Calculated properties

formula & system & theory & E$_{⊥}$(O) at t = 4.47 fs [eV] & E$_{⊥}$(O) at t = 9.2 fs [eV] & E$_{⊥}$(O) at t = 13.49 fs [eV] & E$_{⊥}$(O) at t = 19.48 fs [eV] & E$_{⊥}$(O) at t = 26.45 fs [eV] & E$_{⊥}$(O) at t = 33.08 fs [eV] \\
\hline
reconstructed bare monoclinic HfO$_{2}$(001) & recoil ejection of O from the surface, kick along the outward normal to the O atom, which has 3 O-Hf bonds to the surface and lies 1.59 Å below the highest atom, 1.06 nm² cell at 0 K, one trajectory after a recoil of 12.32 eV & r2SCAN molecular dynamics & 11.49 & 9.85 & 7.91 & 5.41 & 4.11 & 3.01 \\